{"compound": "FePbGe", "space_group": "Pbcm", "method": "rSCAN", "remark": "doubtful: it includes the strain energy of another functional's geometry", "energy relative to the Ima2 order [meV/atom]": -58.14}